Calculated properties

According to PBEsol on HSE06 geometries, the $\mathrm{Co_{La}}$ defect in A-La$_{2}$O$_{3}$ (charge -2, spin 1, about C1 symmetry, nucleus: La with 7 O at 2.37 to 2.71 Å and 1 Co at 3.10 Å, 3.1 Å from the atom with the most spin) (remark: hardly checked against measurements for such a metal; the isotropic part lacks core polarization) has a ¹³⁹La isotropic hyperfine coupling constant of -3.40 MHz and a ¹³⁹La dipolar hyperfine term A$_{dip}$ (A∥ = A$_{iso}$ + 2A_dip) of -0.52 MHz.